First-principles data

| Crystal | Symmetry | System | Functional | Remark | Result |
|---|---|---|---|---|---|
| wurtzite GaN | P63mc | F on N's site next to a vacancy of Ga, charge +1, spin 1, about Cs symmetry, nucleus: Ga with 4 N at 1.88 to 1.99 Å, 3.29 Å from the atom with the most spin, mean of 2 alike | PBEsol on HSE06 geometries | the ground state is unsure | ⁶⁹Ga nuclear quadrupole coupling eQV_zz/h -19.2 MHz; N↑ − N↓ in the atom's Voronoi cell 0.001 electrons |
| InGaZnO₄ (amorphous, quench rate = 3 K/ps) | - | Ga atom (bonded to 4 O; 3.50 Å from the defect) at interstitial H (charge +1; as a hydroxyl; nearest metals Zn at 2.5 Å, Zn at 2.6 Å, In at 2.7 Å, Zn at 2.9 Å and Zn at 3.0 Å) | HSE06 on r²SCAN geometries | such values missed their lab check; a learned potential made the glass | C_Q(⁷¹Ga) -5.3 MHz |
| OH-terminated amorphous HfO₂ (6.7 OH nm⁻²) | - | reaction O-[C3H9Si]* + HfI4 → O-HfI3* + [C3H9Si]I at a full inhibitor layer of (dimethylamino)trimethylsilane (bound by SiMe3(NMe2) + H* → SiC3H9* + C2H7N; 2.5 per nm²), 1.19 nm² cell, gas at 10 Pa | transition-state theory on r²SCAN+rVV10 | not checked against measurements; from a constrained structure, not a true saddle; one patch of a glass that a learned potential made; with estimated vibrations | common logarithm of the net per-site reaction rate in s⁻¹ at 150 °C, competition from other reactions ignored -1.0; common logarithm of the net per-site reaction rate in s⁻¹ at 250 °C, competition from other reactions ignored -1.2; common logarithm of the net per-site reaction rate in s⁻¹ at 350 °C, competition from other reactions ignored -1.3 |
| polar orthorhombic (Pca21) HfO2 with Be on 3.12% of the cation sites and compensating vacancies on 1.56% of the O sites | - | (001) film at 0% biaxial strain, one quasi-random Hf31BeO63 cell, single domain, axis 1 the long one and 3 along the polarization as counted from fluorite | r²SCAN+rVV10 | not checked against measurements | piezoelectric stress coefficient e33 -1.64 C m⁻²; piezoelectric stress coefficient e31 -1.52 C m⁻²; piezoelectric stress coefficient e32 -1.48 C m⁻²; piezoelectric stress coefficient e15 -0.16 C m⁻²; piezoelectric stress coefficient e24 0.57 C m⁻² |
| V_N defect in the interface region of SiO₂ on GaN(1-100) | - | 3.4 Å into the GaN from interface 2, at a site bonded to 4 Ga | r²SCAN | one site in one model; shallow levels aren't counted | energetically favoured charge state with EF at the top of the GaN valence band 1 e; q(EF = E_CBM), GaN 0.00 e |
| gaseous B(CO) | - | name: carbonylboron | ωB97M-V without VV10//ωB97X-D3(BJ) | not checked against measurements | average static electronic dipole polarizability 4.56 Å^3 |
| a-Ga-Zn-O (cation ratio Ga:Zn = 1:1) | - | O atom (bonded to 1 Ga and 3 Zn; to 1 Ga and 2 Zn without the defect; 3.40 Å from the defect) at interstitial H (charge -1; as a hydroxyl; nearest metals Zn at 2.5 Å, Ga at 2.6 Å, Zn at 2.6 Å, Zn at 2.6 Å and Zn at 2.6 Å) | r²SCAN | such values missed their lab check; a learned potential made the glass; it may ionize in a larger cell; metals trap two of the electrons, and in HSE06 such forms are almost never as stable as charge +1; includes a lasting rearrangement of the glass | electric quadrupole coupling constant C_Q of the O-17 nucleus 4.37 MHz; ηQ 0.10 |
| Ta | No. 229 | copper impurity atoms dissolved | r²SCAN | this method missed its lab check on differences between solutes | Q_vac (equilibrium, from the most stable site) 3.93 eV |
| gas-phase reaction BaEt2 → BaEt + Et | - | - | a collision-limit estimate on ωB97M-V//PBE0-D3(BJ) | not checked against measurements | common logarithm of an upper bound on the high-pressure-limit rate constant in s⁻¹ at 200 °C -1.7; common logarithm of an upper bound on the high-pressure-limit rate constant in s⁻¹ at 300 °C 2.0; common logarithm of an upper bound on the high-pressure-limit rate constant in s⁻¹ at 400 °C 4.5 |
| perovskite-type SrTiO₃ in which calcium replaces 4 of the strontium atoms in 8 formula units | - | one quasi-random cell, (001) film clamped to the lattice of SrMoO3, space group Pm | r²SCAN+rVV10 | not checked against measurements; for one orientation of the dopants | ⟨σ∥⟩ (tension positive) 4.4 GPa; biaxial epitaxial strain η (negative = compressive, positive = tensile) 2.42 % |
| OH-terminated amorphous SiO₂ (4.1 OH nm⁻²) | - | reaction O-H* + RuCp2 → O-Ru(C5H5)* + CpH (RuCp2 = bis(cyclopentadienyl)ruthenium) at a full inhibitor layer of acetic acid (bound by AcOH + OH* → C2H3O2* + H2O; 3.4 per nm²), 1.45 nm² cell | r²SCAN+rVV10 | an unconfirmed saddle; one patch of a glass that a learned potential made; the slab has a lower form | atoms-in-molecules (AIM) charge of the reacting O atom at the transition state -1.48 e; atoms-in-molecules (AIM) charge of the reacting H atom at the transition state 0.49 e; atoms-in-molecules (AIM) charge of the reacting Ru atom at the transition state 0.87 e; atoms-in-molecules (AIM) charge of the reacting C atom at the transition state -0.21 e |
| Ruddlesden-Popper Sr3Zr2O7 | - | (001) film at -2% biaxial strain, space group Cmc21, the ideal Ruddlesden-Popper cell's axes a ≤ b | PBEsol on r²SCAN+rVV10 geometries | not checked against measurements | average Born effective charge of Sr along the a axis 2.40 e; site-averaged b-axis Born effective charge of strontium 2.40 e; mean Z*cc(Sr) 2.68 e; average Born effective charge of Zr along the a axis 5.92 e; site-averaged b-axis Born effective charge of zirconium 5.92 e; mean Z*cc(Zr) 5.23 e |
| HfO₂:Pb (Pca2₁, 6.25% cation-site substitution, 3.12% of O sites vacant for charge balance) | - | stress-free, one quasi-random Hf30Pb2O62 cell, single domain, axis 1 the long one and 3 along the polarization as counted from fluorite | GGA-PBEsol | not checked against measurements | C11 344 GPa; C22 338 GPa; C33 339 GPa; C23 112 GPa; C13 100 GPa; C12 125 GPa |
| bare Ru(0001) | - | reaction [CH3O3S]* + Hf(NMe2)4 → NMe2* + [CH3O3S]Hf(NMe2)3* (Hf(NMe2)4 = tetrakis(dimethylamido)hafnium) at a full inhibitor layer of methanesulfonic acid (bound by MeSO3H → CH3SO3* + ½ H2; 5.7 per nm²), less one molecule per cell,, 1.57 nm² cell | optB88-vdW//r²SCAN+rVV10 | not checked against measurements; a chelated product may be lower | ΔE_rxn (separated reactants → adsorbed products) -1.59 eV |
| glassy Ga₂O₃ | - | H that isn't a hydroxyl's at interstitial H (charge 0; with a neutral H atom or a hole on O) | HSE06 on r²SCAN geometries | not checked against measurements; a learned potential made the glass; such forms are almost never the stable ones; some sites aren't minima in HSE06; some sites ionize in HSE06 | mean value of the isotropic ¹H hyperfine parameter over 7 sites 1093 MHz; ¹H isotropic hyperfine coupling a_iso (lowest of 7 sites) 841 MHz; A_iso(¹H) (maximum of 7 sites) 1392 MHz; standard deviation (1σ) of the ¹H isotropic hyperfine coupling constant over 7 sites 247 MHz; isotropic ¹H hyperfine coupling (mean over the 3 sites where it's bonded to 1 Ga) 916 MHz; isotropic ¹H hyperfine coupling (mean over the 3 sites where it's bonded to no metal) 1354 MHz |
| adsorbed NF₃ on bare Cu(111) | - | coverage 1.14 per nm², intact | r²SCAN+rVV10 | at best metastable, as a reacted form is lower in r2SCAN+rVV10 | net Bader charge of the adsorbate -0.04 e; Δφ upon adsorption -0.23 eV |
| isolated Zn atom on unsupported graphene with a divacancy whose rim has 4 C sites occupied by O | - | - | HSE06+rVV10 on r²SCAN+rVV10 geometries | the same calculation in r2SCAN+rVV10 missed its lab check | depth of the deepest binding site below the free-atom energy (positive if bound) 0.15 eV; penetration transition-state energy vs. free atom 2.48 eV; energy relative to an adatom on the pristine sheet at its deepest site 0.00 eV; energy at the top of the pass-through path measured from the adatom state on the pristine monolayer 2.63 eV |
| amorphous In-Ga-Zn-O (In:Ga:Zn = 1:3:2) | - | O atom (bonded to 3 Ga; 3.12 Å from the defect) at an O vacancy holding one H (charge -1; as H on metal; the missing O was bonded to 2 Ga and 1 Zn; nearest metals Zn at 1.9 Å, Ga at 2.0 Å, Ga at 2.7 Å, Ga at 3.2 Å and In at 3.4 Å) | HSE06 on r²SCAN geometries | such values missed their lab check; a learned potential made the glass; metals trap two of the electrons, and in HSE06 such forms are almost never as stable as charge +1 | electric quadrupole coupling constant C_Q of the O-17 nucleus 5.35 MHz |
| GaAs (F-43m) with Mg replacing 3.7% of the Ga atoms (8.1×10²⁰ cm⁻³) | - | periodic array of neutral dopants, at the undoped r2SCAN lattice, no spin-orbit coupling | LAK on r²SCAN geometries | not checked against measurements | rms hole–defect scattering matrix element of the dopant multiplied by supercell volume Ω, for q = 0.64 Å⁻¹ at 0.34 eV from the valence band maximum 28 eV Å³ |
| the aqueous half-reaction [SeO2(OH)2] + 2 e⁻ ⇌ [SeO3]²⁻ + H2O | - | - | PBE0-D3(BJ)/SMD//B3LYP-D4 with no outer waters and a literature proton hydration energy | the same calculation in ωB97M-V/SMD missed its lab check; the method's mean absolute error on like measurements is 0.38 V | standard electrode potential relative to the standard hydrogen electrode (SHE) 0.52 V |
| HfSi | No. 62 | Hf on the Si site (Hf(Si)) | PBEsol + dilute-defect thermodynamics with r²SCAN vibrations | not checked against measurements | log₁₀ of the thermal-equilibrium defect concentration per lattice site at 400 °C at exact stoichiometry -36.1; base-10 logarithm of the equilibrium number of defects per lattice site at 400 °C in off-stoichiometric material with 0.2 at.% excess hafnium -6.8; base-10 logarithm of the equilibrium number of defects per lattice site at 400 °C in off-stoichiometric material with 0.2 at.% excess silicon -53.9 |
| gaseous Ru(PhEt)(C4H6)⁻ | - | doublet, anion of: (butadiene)(ethylbenzene)ruthenium | ωB97X-D3(BJ) | the ion is at best metastable | Hirshfeld charge on Ru 0.34 e; Hirshfeld charge on the ethylbenzene ligand -0.68 e; Hirshfeld charge on the butadiene ligand -0.66 e; Hirshfeld spin population on the Ru atom 0.16; Hirshfeld spin population on the ethylbenzene ligand 0.78; Hirshfeld spin population on the butadiene ligand 0.07 |
| amorphous In-Ga-Zn-O (In:Ga:Zn = 2:1:2) | - | In atom (bonded to 5 O; to 6 O without the defect; 3.20 Å from the defect) at an O vacancy holding one H (charge -1; as H on metal; the missing O was bonded to 2 Ga and 1 Zn; nearest metals Zn at 1.7 Å, Ga at 1.8 Å, Ga at 2.6 Å, Zn at 2.9 Å and In at 3.2 Å) | r²SCAN | such values missed their lab check, which had only other elements; a learned potential made the glass; it may ionize in a larger cell; metals trap two of the electrons, and in HSE06 such forms are almost never as stable as charge +1; includes a lasting rearrangement of the glass | ¹¹⁵In quadrupolar coupling constant C_Q 205 MHz; ηQ 0.76 |
| Al(CH₃)I* dissociation into AlI* and CH₃* on Mo(111) | - | - | rev-vdW-DF2 | this method puts whole depositions too far uphill | reaction energy with each species adsorbed separately -0.08 eV |